{"compound": "MFM capacitor at 0 V (ferroelectric: Pca21 ZrO₂ (111), both electrodes: N-terminated VN (111))", "system": "6 cation planes thick, rock-salt VN strained to fit the film, abrupt single-domain model, polarization counted from cubic fluorite", "method": "r²SCAN+rVV10", "remark": "not checked against measurements; the electrode is strained by up to 6.5%; an electrode reconstructed", "mid-film out-of-plane polarization as a fraction of the bulk value [%]": 110}
{"compound": "short-circuited metal-ferroelectric-metal capacitor with (001)-oriented Pca21 HfO₂ and CoAl(110) electrodes", "system": "8 cation planes thick, CsCl-type CoAl strained to fit the film, abrupt single-domain model, polarization counted from cubic fluorite", "method": "r²SCAN+rVV10", "remark": "not checked against measurements; the electrode is strained by up to 7.3%", "mid-film out-of-plane polarization as a fraction of the bulk value [%]": 118}
{"compound": "short-circuited NbN(111)/Zn₀.₆₇Mg₀.₃₃O(0001)/NbN(111) capacitor with a wurtzite film and N-terminated electrodes", "system": "8 cation planes thick, ordered alloy with zigzag chains of the rarer cation, rock-salt NbN strained to fit the film, abrupt single-domain model", "method": "r²SCAN+rVV10", "remark": "not checked against measurements; an electrode reconstructed; a band edge is near the Fermi level in r2SCAN+rVV10, so carriers may spill into the film", "mid-film out-of-plane polarization as a fraction of the bulk value [%]": 100}
{"compound": "short-circuited Au(111)/Hf₀.₅Zr₀.₅O₂(111)/Au(111) capacitor with the film in the ferroelectric Pca2_1 phase", "system": "6 cation planes thick, ordered alloy, fcc Au strained to fit the film, abrupt single-domain model, polarization counted from cubic fluorite", "method": "r²SCAN+rVV10", "remark": "not checked against measurements; the electrode is strained by up to 7.2%; an electrode reconstructed", "mid-film out-of-plane polarization as a fraction of the bulk value [%]": 88}
{"compound": "short-circuited Ir(110)/Pca2_1-Hf₀.₅Zr₀.₅O₂(001)/Ir(110) heterostructure", "system": "8 cation planes thick, ordered alloy, fcc Ir strained to fit the film, abrupt single-domain model, polarization counted from cubic fluorite", "method": "r²SCAN+rVV10", "remark": "not checked against measurements", "mid-film out-of-plane polarization as a fraction of the bulk value [%]": 106}
{"compound": "a shorted capacitor of tetragonal (P4mm) PbTiO3 (001) between Ru-ended RuAl(001) electrodes", "system": "17 cation planes thick, ending in TiO2, CsCl-type RuAl strained to fit the film, abrupt single-domain model", "method": "r²SCAN+rVV10", "remark": "not checked against measurements; the electrode is strained by up to 8.0%; carriers spilled into the film in r2SCAN+rVV10, so barriers and fields reflect a pinned band edge, not the interface", "mid-film out-of-plane polarization as a fraction of the bulk value [%]": 85}
{"compound": "short-circuited TiN(111)/Al₀.₆₇Sc₀.₃₃N(0001)/TiN(111) capacitor with a wurtzite film and Ti-terminated electrodes", "system": "8 cation planes thick, ordered alloy with zigzag chains of the rarer cation, rock-salt TiN strained to fit the film, abrupt single-domain model, with 2/3 N added for each outermost cation at its top interface, polarized toward the top interface", "method": "r²SCAN+rVV10", "remark": "not checked against measurements; the electrode is strained by up to 5.6%", "mid-film out-of-plane polarization as a fraction of the bulk value [%]": 105}
{"compound": "short-circuited ZrB₂(0001)/GaN(0001)/ZrB₂(0001) capacitor with a wurtzite film and B-terminated electrodes", "system": "8 cation planes thick, AlB2-type ZrB2 strained to fit the film, abrupt single-domain model", "method": "r²SCAN+rVV10", "remark": "not checked against measurements; a band edge is near the Fermi level in r2SCAN+rVV10, so carriers may spill into the film", "mid-film out-of-plane polarization as a fraction of the bulk value [%]": 102}
{"compound": "ZrO₂(001) thin-film capacitor (polar Pca21 phase, LaO-terminated LaNiO₃(001) electrodes, short-circuited)", "system": "8 cation planes thick, cubic perovskite LaNiO3 strained to fit the film, abrupt single-domain model, polarization counted from cubic fluorite", "method": "r²SCAN+rVV10", "remark": "not checked against measurements; the electrode is strained by up to 5.7%; an electrode reconstructed", "mid-film out-of-plane polarization as a fraction of the bulk value [%]": 95}
{"compound": "parallel-plate capacitor of wurtzite-type Al₀.₆₇Sc₀.₃₃N(0001) with both Ir(111) plates grounded", "system": "8 cation planes thick, ordered alloy with zigzag chains of the rarer cation, fcc Ir strained to fit the film, abrupt single-domain model", "method": "r²SCAN+rVV10", "remark": "not checked against measurements", "mid-film out-of-plane polarization as a fraction of the bulk value [%]": 102}
{"compound": "a shorted capacitor of wurtzite AlN (0001) between SrO-ended SrIrO3(001) electrodes", "system": "8 cation planes thick, cubic perovskite SrIrO3 strained to fit the film, abrupt single-domain model", "method": "r²SCAN+rVV10", "remark": "not checked against measurements; an electrode reconstructed; carriers spilled into the film in r2SCAN+rVV10, so barriers and fields reflect a pinned band edge, not the interface", "mid-film out-of-plane polarization as a fraction of the bulk value [%]": 93}
{"compound": "short-circuited Co(0001)/wurtzite AlN(0001)/Co(0001) capacitor", "system": "8 cation planes thick, hcp Co strained to fit the film, abrupt single-domain model", "method": "r²SCAN+rVV10", "remark": "not checked against measurements; an electrode reconstructed", "mid-film out-of-plane polarization as a fraction of the bulk value [%]": 100}
{"compound": "MFM capacitor at 0 V (ferroelectric: Pca21 Hf₀.₅Zr₀.₅O₂ (111), both electrodes: V-terminated VN (111))", "system": "6 cation planes thick, ordered alloy, rock-salt VN strained to fit the film, abrupt single-domain model, polarization counted from cubic fluorite", "method": "r²SCAN+rVV10", "remark": "not checked against measurements; the electrode is strained by up to 6.9%; an electrode reconstructed", "mid-film out-of-plane polarization as a fraction of the bulk value [%]": 101}
{"compound": "a shorted capacitor of polar (Pca21) Hf0.5Zr0.5O2 (001) between Mo(110) electrodes", "system": "10 cation planes thick, ordered alloy, bcc Mo strained to fit the film, abrupt single-domain model, polarization counted from cubic fluorite", "method": "r²SCAN+rVV10", "remark": "not checked against measurements", "mid-film out-of-plane polarization as a fraction of the bulk value [%]": 98}
{"compound": "short-circuited Ag(001)/KNbO₃(001)/Ag(001) capacitor with a tetragonal P4mm film", "system": "16 cation planes thick, ending in NbO2 below and KO above, fcc Ag strained to fit the film, abrupt single-domain model, polarized toward the top interface", "method": "r²SCAN+rVV10", "remark": "not checked against measurements; carriers spilled into the film in r2SCAN+rVV10, so barriers and fields reflect a pinned band edge, not the interface", "mid-film out-of-plane polarization as a fraction of the bulk value [%]": 121}
{"compound": "a shorted capacitor of tetragonal (P4mm) BaTiO3 (001) between Pt(001) electrodes", "system": "17 cation planes thick, ending in BaO, at -3% biaxial strain, fcc Pt strained to fit the film, single domain", "method": "r²SCAN+rVV10", "remark": "not checked against measurements; an interface reacted", "mid-film out-of-plane polarization as a fraction of the bulk value [%]": 104}
{"compound": "tetragonal P4mm BaTiO₃(001) slab between two Ru-terminated RuAl(001) contacts held at the same potential", "system": "16 cation planes thick, ending in TiO2 below and BaO above, CsCl-type RuAl strained to fit the film, abrupt single-domain model, polarized toward the top interface", "method": "r²SCAN+rVV10", "remark": "not checked against measurements; the electrode is strained by up to 5.9%; carriers spilled into the film in r2SCAN+rVV10, so barriers and fields reflect a pinned band edge, not the interface", "mid-film out-of-plane polarization as a fraction of the bulk value [%]": 64}
{"compound": "short-circuited Cr(001)/PbTiO₃(001)/Cr(001) capacitor with a tetragonal P4mm film", "system": "17 cation planes thick, ending in TiO2, bcc Cr strained to fit the film, abrupt single-domain model", "method": "r²SCAN+rVV10", "remark": "not checked against measurements; carriers spilled into the film in r2SCAN+rVV10, so barriers and fields reflect a pinned band edge, not the interface", "mid-film out-of-plane polarization as a fraction of the bulk value [%]": 88}
{"compound": "short-circuited Ir(001)/BaTiO₃(001)/Ir(001) capacitor with a tetragonal P4mm film", "system": "17 cation planes thick, ending in TiO2, fcc Ir strained to fit the film, abrupt single-domain model", "method": "r²SCAN+rVV10", "remark": "not checked against measurements; carriers spilled into the film in r2SCAN+rVV10, so barriers and fields reflect a pinned band edge, not the interface", "mid-film out-of-plane polarization as a fraction of the bulk value [%]": 67}
{"compound": "a shorted capacitor of wurtzite Al0.67Sc0.33N (0001) between Al-ended IrAl(001) electrodes", "system": "8 cation planes thick, ordered alloy with zigzag chains of the rarer cation, CsCl-type IrAl strained to fit the film, abrupt single-domain model", "method": "r²SCAN+rVV10", "remark": "not checked against measurements; the electrode is strained by up to 5.7%", "mid-film out-of-plane polarization as a fraction of the bulk value [%]": 106}
{"compound": "short-circuited Pt(001)/PbTiO₃(001)/Pt(001) capacitor with a tetragonal P4mm film", "system": "17 cation planes thick, ending in TiO2, fcc Pt strained to fit the film, abrupt single-domain model", "method": "r²SCAN+rVV10", "remark": "not checked against measurements", "mid-film out-of-plane polarization as a fraction of the bulk value [%]": 93}
{"compound": "parallel-plate capacitor of wurtzite-type Al₀.₆₇Sc₀.₃₃N(0001) with both Pt(111) plates grounded", "system": "12 cation planes thick, ordered alloy with zigzag chains of the rarer cation, fcc Pt strained to fit the film, abrupt single-domain model", "method": "r²SCAN+rVV10", "remark": "not checked against measurements", "mid-film out-of-plane polarization as a fraction of the bulk value [%]": 101}
{"compound": "parallel-plate capacitor of wurtzite-type AlN(0001) with both Al(111) plates grounded", "system": "6 cation planes thick, fcc Al strained to fit the film, abrupt single-domain model", "method": "r²SCAN+rVV10", "remark": "not checked against measurements; the film is so thin that its interfaces distort its middle; an electrode reconstructed", "mid-film out-of-plane polarization as a fraction of the bulk value [%]": 100}
{"compound": "a shorted capacitor of polar (Pca21) HfO2 (001) between O-ended RuO2(100) electrodes", "system": "8 cation planes thick, rutile RuO2 strained to fit the film, abrupt single-domain model, polarization counted from cubic fluorite", "method": "r²SCAN+rVV10", "remark": "not checked against measurements; an electrode reconstructed", "mid-film out-of-plane polarization as a fraction of the bulk value [%]": 70}